| Crystal | Functional | dγ_SF/dc [mJ/m² per at.%] | Stacking-fault energy γ_SF of the unalloyed metal [mJ/m²] | Volume change per solute atom [Å3] |
|---|---|---|---|---|
| Cu host with Ag solute | r2SCAN | -0.428 | 51.1 | 6.21 |